GeSi2 (space group Cm, monoclinic), (001) plane strained biaxially by +1.5% by PBEsol => longest distance from Ge to its first shell of neighbours 2.461 Å, strain normal to the (001) plane -1.087 %
GeSi2N4 (space group Pm, monoclinic), +0.8% strain applied along the [001] axis by PBEsol => longest distance from Ge to its first shell of neighbours 1.841 Å, mean transverse strain -0.239 %